Within a dielectric-dependent hybrid + SOC, the interface of BiAlO3 with NaTaO3 (substrate: NaTaO3(001)) (remark: this method failed a lab check: barrier for electrons) is found to have an electron barrier from the first layer into the second of 0.993 eV.
CuGa2/GaP(100) was studied in r²SCAN, where its interface energy equals 0.86 J/m².
Within r2SCAN with HSE06 band edges, PtSn2 on 3C-SiC(001) (remark: this method failed its lab check) is found to have an electron barrier of 0.46 eV and a hole barrier of 1.76 eV.
1L-α-In2Se3 (octahedral In down) supported on Cu(110) was studied in r2SCAN+rVV10 with HSE06 band edges (remark: this method failed a lab check: a barrier's change between two contacts, against spectra), where its electron barrier equals -0.502 eV and its hole barrier equals 2.039 eV.
Within r2SCAN+rVV10 with HSE06 band edges, PdSe2(001)/GaSb(110) is found to have a valence offset (film less substrate) of -0.19 eV.
V3Ir/Ge(100) was studied in r²SCAN, where its interface energy equals 1.15 J/m².
CaTe(100) on ZnTe(110) was studied in r2SCAN+rVV10, where its work of separation equals 0.21 J/m², its shortest distance across equals 2.80 Å and its interface dipole equals -0.74 eV.
the interface of β-In0.25Al0.75GaO3 with β-Ga0.75Al1.25O3 (substrate: β-Ga0.75Al1.25O3(010)) was studied in a dielectric-dependent hybrid + SOC (remark: this method failed a lab check: barrier for holes), where its hole barrier from the first layer into the second equals 0.162 eV.
Within r2SCAN with HSE06 band edges, ScSi on Si(001), with segregated Y (remark: this method failed its lab check) is found to have an electron barrier of 0.27 eV and a hole barrier of 0.85 eV.
Within dielectric-dependent PBE0, a film of a-Hf0.6Sn0.4O2 on GaN (remark: a learned potential made the glass) is found to have a theoretical insulator gap of 4.602 eV.
Within r2SCAN+rVV10 with HSE06 band edges, 1L-SnSe2 supported on TiTe2 (remark: this method failed a lab check: a barrier's change between two contacts, against spectra) is found to have an electron barrier of 0.241 eV and a hole barrier of 1.194 eV.
TaN(10-11) (P-6m2) on BaCu4S3(010) was studied in r2SCAN+rVV10, where its shortest distance across equals 2.06 Å and its interface dipole equals 1.83 eV.